First-principles data

According to TASK, KLi2As (R-3m) has a hole mass (harmonic mean over directions) of 0.513 m_e.
According to LDA, In2H2I3Br (Fmm2) has a hole mass (harmonic mean over directions) of 0.425 m_e.
At the HSE level, LiCaBN2 (I-4m2) (remark: doubtful) shows a hole mass (harmonic mean over directions) of 2.974 m_e.
According to vdW-DF2, RhSc2AlS6 (R-3) has a hole mass (harmonic mean over directions) of 0.825 m_e, a shear modulus (Hill average) of 35.19 GPa, a Young's modulus (Hill average) of 89.41 GPa, an elastic constant C11 of 120.5 GPa, an elastic constant C12 of 38.98 GPa and an elastic constant C13 of 42.28 GPa.
According to HSE12s, SrVP2O8 (C2/m) (remark: doubtful) has a hole mass (harmonic mean over directions) of 2.550 m_e.
At the AK13 level, Na4ZnAs2 (R-3m) shows a hole mass (harmonic mean over directions) of 1.402 m_e.
According to GGA-PBEsol, In4C2SSe (I-4) has a hole mass (harmonic mean over directions) of 0.127 m_e, a shear modulus (Hill average) of 36.29 GPa, a Young's modulus (Hill average) of 94.90 GPa, an elastic constant C11 of 116.0 GPa and an elastic constant C12 of 65.65 GPa.
According to optB88-vdW, CuAl3As2Te2 (P-4m2) (remark: doubtful) has a hole mass (harmonic mean over directions) of 0.285 m_e.
According to r²SCAN, Li2AlBSe4 (I-4) has a hole mass (harmonic mean over directions) of 0.479 m_e.
At the HSE level, Pb3SSe2 (C2/c) (remark: doubtful) shows a hole mass (harmonic mean over directions) of 0.137 m_e.
At the GGA-PBEsol level, FrPb2F5 (I4/mmm) shows a hole mass (harmonic mean over directions) of 0.754 m_e, an elastic constant C11 of 91.30 GPa, an elastic constant C12 of 42.80 GPa, an elastic constant C13 of 4.80 GPa and an elastic constant C33 of 24.10 GPa.
At the GGA-PBEsol level, cubic perovskite CsHgF3 (-2.4% biaxial strain in the (111) plane) (remark: doubtful) shows a hole mass (harmonic mean over directions) of 0.839 m_e.
At the r²SCAN+D3(BJ)-ATM level, LaLuCu2O2Se2 (P4mm) shows a hole mass (harmonic mean over directions) of 0.618 m_e.
According to GGA-PBEsol, InGaAlP3 (Cmc2_1) has a hole mass (harmonic mean over directions) of 0.310 m_e, a shear modulus (Hill average) of 40.98 GPa, a Young's modulus (Hill average) of 104.7 GPa, a Poisson's ratio (Hill average) of 0.277 and a Vickers hardness (empirical estimate) of 6.189 GPa.
At the r²SCAN level, ZnBi2TiO6 (R3) shows a hole mass (harmonic mean over directions) of 1.550 m_e.
According to LDA, AgAlSnTeS3 (P1) has a hole mass (harmonic mean over directions) of 1.034 m_e.
According to mBEEF, GaTaO4 (F-43m) (remark: doubtful) has a hole mass (harmonic mean over directions) of 3.835 m_e.
According to r²SCAN, BaZrAsPO8 (Cm) (remark: doubtful) has a hole mass (harmonic mean over directions) of 4.313 m_e.
At the GGA-PBEsol level, Mg2SeTe (R-3m) shows a hole mass (harmonic mean over directions) of 0.297 m_e, a shear modulus (Hill average) of 37.43 GPa, a Young's modulus (Hill average) of 92.10 GPa, an energy relative to the P3m1 structure of -16.11 meV/atom and a Poisson's ratio (Hill average) of 0.230.
According to HSE, In2Ga3N5 (Imm2) (remark: doubtful) has a hole mass (harmonic mean over directions) of 0.394 m_e.
According to GGA-PBEsol, YInN2 (P3m1) (remark: doubtful) has a hole mass (harmonic mean over directions) of 2.255 m_e.
According to r²SCAN, Mg3HgS4 (Cmmm) (remark: doubtful) has a hole mass (harmonic mean over directions) of 0.487 m_e.
According to r²SCAN+D4, Li2AlInSe4 (I-4) has a hole mass (harmonic mean over directions) of 0.663 m_e.
According to r²SCAN+D3(BJ), CsNbI6 (R-3m) has a hole mass (harmonic mean over directions) of 1.418 m_e.